Calculated properties

| compound | space group | method | cell volume per atom [Å³/atom] |
|---|---|---|---|
| Sr4Mg5La | P4/mmm, tetragonal | r2SCAN meta-GGA | 35.7 |
| EuSe2 | Immm | DFT (PBEsol) | 25.7 |